With r2SCAN+U, we obtain for Co11CuO16 [P2/m, No. 10] a band gap pressure coefficient of -1.5 meV/GPa, a computed band gap volume deformation potential of 0.32 eV, a logarithmic derivative of the magnetic moment with respect to volume of 1.19 and a bulk modulus −V(∂P/∂V) of 216 GPa.
Calculations on Br2CsF [P4/mmm, No. 123] with r2SCAN+rVV10 yield a band gap pressure coefficient of -16.7 meV/GPa, a computed band gap volume deformation potential of 0.32 eV, a computed derivative of the smallest direct gap with respect to ln V of 0.07 eV and a bulk modulus −V(∂P/∂V) of 19.1 GPa.
With r2SCAN, we obtain for Ca3GaNa3P4 [P6_3mc, No. 186] a band gap pressure coefficient of -20.4 meV/GPa, a computed band gap volume deformation potential of 0.92 eV, a computed derivative of the smallest direct gap with respect to ln V of 0.92 eV and a bulk modulus −V(∂P/∂V) of 45.0 GPa.
Calculations on CaHfS6Sc2 [R3, No. 146] with r2SCAN yield a band gap pressure coefficient of -14.4 meV/GPa, a computed band gap volume deformation potential of 1.14 eV, a computed derivative of the smallest direct gap with respect to ln V of 1.14 eV and a bulk modulus −V(∂P/∂V) of 79.2 GPa.
Calculations on Na5Gd4Si4O16F [I-4] with r2SCAN yield a band gap pressure coefficient of 53.5 meV/GPa, a computed band gap volume deformation potential of -5.93 eV, a computed derivative of the smallest direct gap with respect to ln V of -6.03 eV, a logarithmic derivative of the magnetic moment with respect to volume of 0.01 and a bulk modulus −V(∂P/∂V) of 111 GPa.
Calculations on CuF6Ir [P-1, No. 2] with r2SCAN yield a band gap pressure coefficient of -48.2 meV/GPa, a computed band gap volume deformation potential of 1.81 eV, a computed derivative of the smallest direct gap with respect to ln V of 1.22 eV, a logarithmic derivative of the magnetic moment with respect to volume of 0.00 and a bulk modulus −V(∂P/∂V) of 37.6 GPa.
Calculations on cubic perovskite thallium magnesium trifluoride with r2SCAN yield a band gap pressure coefficient of -18.5 meV/GPa, a computed band gap volume deformation potential of 1.49 eV, a computed derivative of the smallest direct gap with respect to ln V of 0.97 eV and a bulk modulus −V(∂P/∂V) of 80.4 GPa.
Calculations on GeS4Yb2 [P2_1/m, No. 11] with r2SCAN yield a band gap pressure coefficient of -11.1 meV/GPa, a computed band gap volume deformation potential of 0.44 eV, a computed derivative of the smallest direct gap with respect to ln V of 0.25 eV and a bulk modulus −V(∂P/∂V) of 40.2 GPa.
Calculations on Cr2N6Sr5 [C2/c, No. 15] with r2SCAN yield a band gap pressure coefficient of -18.7 meV/GPa, a computed band gap volume deformation potential of 1.58 eV, a computed derivative of the smallest direct gap with respect to ln V of 1.58 eV, a logarithmic derivative of the magnetic moment with respect to volume of 1.31 and a bulk modulus −V(∂P/∂V) of 84.7 GPa.
With r2SCAN, we obtain for LaOSbZn [P4/nmm, No. 129] a band gap pressure coefficient of -11.8 meV/GPa, a computed band gap volume deformation potential of 0.76 eV, a computed derivative of the smallest direct gap with respect to ln V of 0.76 eV and a bulk modulus −V(∂P/∂V) of 64.0 GPa.
With r2SCAN+rVV10, we obtain for In2Se5 [C2/m, No. 12] a band gap pressure coefficient of -21.2 meV/GPa, a computed band gap volume deformation potential of 0.43 eV, a computed derivative of the smallest direct gap with respect to ln V of 0.34 eV and a bulk modulus −V(∂P/∂V) of 20.4 GPa.
Calculations on C13H8BrClFNO [P-1, No. 2] with r2SCAN+rVV10 yield a band gap pressure coefficient of -120 meV/GPa, a computed band gap volume deformation potential of 1.31 eV, a computed derivative of the smallest direct gap with respect to ln V of 1.24 eV and a bulk modulus −V(∂P/∂V) of 11.0 GPa.
With r2SCAN+U, we obtain for vanadium(III) borate [P2_1/m, No. 11] a band gap pressure coefficient of -6.4 meV/GPa, a computed band gap volume deformation potential of 1.09 eV, a computed derivative of the smallest direct gap with respect to ln V of 1.09 eV, a logarithmic derivative of the magnetic moment with respect to volume of 0.25 and a bulk modulus −V(∂P/∂V) of 172 GPa.
With r2SCAN+U, we obtain for BiCo4O8 [C2/m] a band gap pressure coefficient of -38.2 meV/GPa, a computed band gap volume deformation potential of 4.85 eV, a computed derivative of the smallest direct gap with respect to ln V of 4.55 eV, a logarithmic derivative of the magnetic moment with respect to volume of 3.86 and a bulk modulus −V(∂P/∂V) of 127 GPa.
With r2SCAN, we obtain for Cs2F6LuRb [Fm-3m, No. 225] a band gap pressure coefficient of 74.9 meV/GPa, a computed band gap volume deformation potential of -2.50 eV, a computed derivative of the smallest direct gap with respect to ln V of -2.50 eV and a bulk modulus −V(∂P/∂V) of 33.5 GPa.
With r2SCAN, we obtain for Cu2O5P [Pnnm, No. 58] a band gap pressure coefficient of 3.8 meV/GPa, a computed band gap volume deformation potential of -0.34 eV, a computed derivative of the smallest direct gap with respect to ln V of -1.02 eV, a logarithmic derivative of the magnetic moment with respect to volume of 0.16 and a bulk modulus −V(∂P/∂V) of 89.2 GPa.
Calculations on NO2SnY [P6_3cm, No. 185] with r2SCAN yield a band gap pressure coefficient of 35.9 meV/GPa, a computed band gap volume deformation potential of -6.15 eV, a computed derivative of the smallest direct gap with respect to ln V of -6.88 eV and a bulk modulus −V(∂P/∂V) of 171 GPa.
Calculations on cesium tetrafluorooxovanadate(V) [Pnma, No. 62] with r2SCAN yield a band gap pressure coefficient of -2.9 meV/GPa, a computed band gap volume deformation potential of 0.06 eV, a computed derivative of the smallest direct gap with respect to ln V of 0.37 eV and a bulk modulus −V(∂P/∂V) of 19.5 GPa.
With r2SCAN+rVV10, we obtain for Ga2MgS2Se2 [R-3m, No. 166] a band gap pressure coefficient of 69.9 meV/GPa, a computed band gap volume deformation potential of -2.47 eV, a computed derivative of the smallest direct gap with respect to ln V of -2.47 eV and a bulk modulus −V(∂P/∂V) of 35.4 GPa.
Calculations on BaF8Sr3 [Pm-3m, No. 221] with r2SCAN yield a band gap pressure coefficient of 52.7 meV/GPa, a computed band gap volume deformation potential of -3.71 eV, a computed derivative of the smallest direct gap with respect to ln V of -5.08 eV and a bulk modulus −V(∂P/∂V) of 70.4 GPa.
With r2SCAN, we obtain for aluminum orthoniobate [Pbcn, No. 60] a band gap pressure coefficient of 13.5 meV/GPa, a computed band gap volume deformation potential of -3.41 eV, a computed derivative of the smallest direct gap with respect to ln V of -2.88 eV and a bulk modulus −V(∂P/∂V) of 252 GPa.
With r2SCAN, we obtain for BaSbO3 [C2/m] a band gap pressure coefficient of -2.4 meV/GPa, a computed band gap volume deformation potential of 0.32 eV, a computed derivative of the smallest direct gap with respect to ln V of 0.00 eV and a bulk modulus −V(∂P/∂V) of 136 GPa.
Calculations on rubidium pentahydrogen bis(phosphate) [C2/c, No. 15] with r2SCAN yield a band gap pressure coefficient of 176 meV/GPa, a computed band gap volume deformation potential of -3.23 eV, a computed derivative of the smallest direct gap with respect to ln V of -3.56 eV and a bulk modulus −V(∂P/∂V) of 18.3 GPa.
With r2SCAN, we obtain for BaO5Ru [R-3c, No. 167] a band gap pressure coefficient of -56.2 meV/GPa, a computed band gap volume deformation potential of 2.01 eV, a computed derivative of the smallest direct gap with respect to ln V of 1.98 eV and a bulk modulus −V(∂P/∂V) of 35.8 GPa.
With r2SCAN+U+rVV10, we obtain for MoN2F4 [P-1] a band gap pressure coefficient of 16.1 meV/GPa, a computed band gap volume deformation potential of -0.18 eV, a computed derivative of the smallest direct gap with respect to ln V of -0.15 eV, a logarithmic derivative of the magnetic moment with respect to volume of 0.03 and a bulk modulus −V(∂P/∂V) of 11.4 GPa.
Calculations on C20H22Br2N2O2 [P-1] with r2SCAN+rVV10 yield a band gap pressure coefficient of 66.1 meV/GPa, a computed band gap volume deformation potential of -0.88 eV, a computed derivative of the smallest direct gap with respect to ln V of -0.94 eV and a bulk modulus −V(∂P/∂V) of 13.3 GPa.
With r2SCAN, we obtain for Ag2Mg2O6Se [C2/m, No. 12] a band gap pressure coefficient of 27.2 meV/GPa, a computed band gap volume deformation potential of -2.05 eV, a computed derivative of the smallest direct gap with respect to ln V of -1.40 eV and a bulk modulus −V(∂P/∂V) of 75.5 GPa.
Calculations on molysite (FeCl3) [R-3] with r2SCAN+U+rVV10 yield a band gap pressure coefficient of -40.6 meV/GPa, a computed band gap volume deformation potential of 0.74 eV, a computed derivative of the smallest direct gap with respect to ln V of 0.67 eV, a logarithmic derivative of the magnetic moment with respect to volume of 0.04 and a bulk modulus −V(∂P/∂V) of 18.2 GPa.
With r2SCAN+rVV10, we obtain for Gd2NBr3 [P-1] a band gap pressure coefficient of -19.2 meV/GPa, a computed band gap volume deformation potential of 0.67 eV, a computed derivative of the smallest direct gap with respect to ln V of 0.52 eV, a logarithmic derivative of the magnetic moment with respect to volume of 0.01 and a bulk modulus −V(∂P/∂V) of 34.7 GPa.
With r2SCAN+rVV10, we obtain for C8H5FeNO2S [P2_1/m, No. 11] a band gap pressure coefficient of 32.7 meV/GPa, a computed band gap volume deformation potential of -0.39 eV, a computed derivative of the smallest direct gap with respect to ln V of -0.40 eV and a bulk modulus −V(∂P/∂V) of 12.0 GPa.
With r2SCAN, we obtain for LaCuW2O8 [P-1] a band gap pressure coefficient of -44.1 meV/GPa, a computed band gap volume deformation potential of 3.35 eV, a computed derivative of the smallest direct gap with respect to ln V of 2.36 eV and a bulk modulus −V(∂P/∂V) of 76.0 GPa.
With r2SCAN+rVV10, we obtain for C11H14O3S2 [P2_1, No. 4] a band gap pressure coefficient of -207 meV/GPa, a computed band gap volume deformation potential of 2.31 eV, a computed derivative of the smallest direct gap with respect to ln V of 2.28 eV and a bulk modulus −V(∂P/∂V) of 11.2 GPa.